compound; space group; case; method; remark; result
monoclinic ordered As₂SSeBr₁.₅Cl₀.₅; Pm; -; DFT (LDA); doubtful: it includes the strain energy of another functional's geometry; energy of mixing from As2SSeBr2 and As2SSeCl2 in the P21/m structure 0.482 meV/atom
delafossite CuInO2; R-3m; (11-20) surface, 8.4 Å film; DFT (r2SCAN); -; surface energy 1.09 J/m2